Computed values

[r2SCAN+rVV10] Sr4SbTe2Br in #139, 121Sb Mössbauer spectrum: isomer shift against InSb (Sb) = 1.52 mm/s, quadrupole coupling (Sb) = 2.36 mm/s, field gradient Vzz (Sb) = -5.38 ×10²¹ V/m², field gradient's asymmetry (Sb) = 0.00
[r2SCAN+U] MgMnV2O6 in #15: electron mass (along [101]) = 5.5 m_e, electron mass (along b) = 6.9 m_e, electron mass (at 22° from c) = 19 m_e
[DFT (r2SCAN)] V6SnP in #200: mean Bader basin volume (V) = 11.7 Å³, mean Bader basin volume (Sn) = 20.8 Å³, mean Bader basin volume (P) = 18.2 Å³
[DFT (r2SCAN)] Sc3NiAl2C in #227: elastic constant (C11) = 246 GPa, elastic constant (C12) = 59.5 GPa, elastic constant (C44) = 84.0 GPa